First-principles data

r²SCAN+rVV10 run on bare α-quartz SiO2(0001) reconstructed with surface Si-O-Si bridges, band of the rock of CH3 bonded to N (mixed with the antisymmetric N-C stretch of CH3 bonded to N; the 4th highest in wavenumber of 4 such; one mode per cell) at the reacting site after the step SiMe3(NMe2) → SiMe3* + NMe2*, 1.4 nm² per periodic cell (remark: such values missed their lab check in r2SCAN+rVV10; the product may have lower forms) finished: harmonic wavenumber = 1081 cm^-1, harmonic wavenumber after deuteration (H → D) = 838 cm^-1